Simulation summary

clean monoclinic HfO2(001) slab, surface Hf atom (bonded to 6 O; 0.9 Å below the adsorbate-free surface's top heavy atom) beside reacted HBr (split into Br (on Hf) and H (on O)), adsorption density 0.95 nm⁻² / HSE06 ΔSCF on r2SCAN+rVV10 geometries (remark: its lab check passed, but had no case like this; the surface is metastable, as it has a lower form; its calibration, in a metal, may not carry over; other products may be lower; less sure for a transition metal in a compound) / Hf 4f7/2 XPS peak position on a binding-energy scale zeroed at the adsorbate-free surface's vacuum level and calibrated with one measured line: 22.14 eV